Simulation summary

DFT-HSE06 run on 4H-silicon carbide (space group P63mc), O interstitial complexed with a N interstitial (O_i–N_i), 4H polytype, charge +2, spin 1/2, about Cs symmetry, nucleus: C with 4 Si at 1.77 to 1.91 Å, 2.78 Å from the atom with the most spin, mean of 2 alike finished: ¹³C hyperfine A-tensor eigenvalue closest to zero = 13.7 MHz, ¹³C hyperfine principal value A_2 (intermediate in magnitude) = 14.0 MHz, principal ¹³C hyperfine coupling constant of largest magnitude = 22.7 MHz, core-polarization correction to the ¹³C Fermi-contact hyperfine coupling = -2.73 MHz